First-principles data

Ag2CaSe2 (I4/mmm, no. 139) (using the SrAg2Se2 cell parameters) was studied in HSE06 hybrid DFT, where its calculated Eg equals 0.8 eV.

Cu2LuLaO4 (P-3m1, no. 164) was studied in r2SCAN meta-GGA, where its calculated Eg equals 2.9 eV.

In the lab, unstrained AlN (zinc blende, F-43m) shows a band gap of 5.34 eV (indirect). Within HSE06 hybrid DFT, zinc-blende aluminum nitride (under uniaxial strain of -3% in the [110] direction) is found to have a calculated Eg of 4.4 eV.

In the lab, YN (Fm-3m) shows a band gap of 1.5 eV. yttrium nitride (P63/mmc, no. 194) was studied in HSE06 hybrid DFT, where its calculated Eg equals 1.7 eV.

Within HLE17, ordered In0.5Al0.5S0.5Te0.5 (Pm, no. 6) ((001) plane strained biaxially by +0.5%) is found to have a calculated Eg of 1.1 eV.

Within HSE06 hybrid DFT, Al4SrS7 (C2/c, no. 15) ([010] axis strained by +2%, remaining dimensions unchanged) is found to have a calculated Eg of 3.8 eV.

NiTiGe (Pnma, no. 62) ((001) plane strained biaxially by +1.5%) was studied in HSE06 hybrid DFT, where its calculated Eg equals 0.0 eV.

Within PBEsol+DMFT, MoV2S6 (R-3) (+1.6% uniaxial strain along [11-20]) is found to have a calculated Eg of 0.0 eV.

Within HSE06 hybrid DFT, FeSbS (P21/c, no. 14) is found to have a calculated Eg of 1.4 eV.

Within r2SCAN meta-GGA, YIn2GaN4 (P3m1) is found to have a calculated Eg of 1.0 eV.

Within GGA-PBEsol, ordered Rb0.5Li0.5CuBr2 (I222, no. 23) is found to have a calculated Eg of 2.1 eV.

Within HSE03+SOC, Al3BP3Sb (Pmm2, no. 25) (using the Al3BP3As cell parameters) is found to have a calculated Eg of 0.0 eV.

AlClI2 (P1) was studied in HSE06+D3(BJ), where its calculated Eg equals 3.2 eV.

wolframite indium niobate was studied in DFT-LDA, where its calculated Eg equals 3.2 eV.

Within optB88-vdW, As2GeO5 (Cmc21) is found to have a calculated Eg of 2.5 eV.

PbCs2BrI3 (Immm, no. 71) was studied in TASK, where its calculated Eg equals 2.9 eV.